DFT results

Task: estimate the r2SCAN+rVV10 result for ferroelectric orthorhombic (Pca2_1) Hf₀.₅Zr₀.₅O₂(111) sandwiched between short-circuited Pt(111) electrodes (6 cation planes thick, ordered alloy, fcc Pt strained to fit the film, abrupt single-domain model, polarization counted from cubic fluorite, with Si in place of all the outermost cations at its top interface, polarized toward the top interface, at the interface that the polarization points away from) (remark: not checked against measurements; an electrode reconstructed).
Answer: areal density of Hf(film)–Pt(electrode) contacts 13.3 per nm², min. contact length (film Hf to electrode Pt) 3.09 Å and average length of interfacial contacts between Hf atoms of the film and Pt atoms of the electrode 3.46 Å